DFT (PBEsol) gives TaAu (#59) a lowest optical phonon at the zone centre (negative if imaginary) of 103.7 cm⁻¹, an electron-phonon coupling constant λ of 0.366 and an electrons' mean free path at 300 K of 7.440 nm.

PET-OMat-S (machine-learned potential) predicts that PtPd2Cu (Cmmm) has a lowest optical phonon at the zone centre (negative if imaginary) of 73.58 cm⁻¹.

optPBE-vdW gives MgAgInTe₃ (#8) a lowest optical phonon at the zone centre (negative if imaginary) of 27.14 cm⁻¹.

AM05 predicts that hcp titanium has a lowest optical phonon at the zone centre (negative if imaginary) of 126.8 cm⁻¹.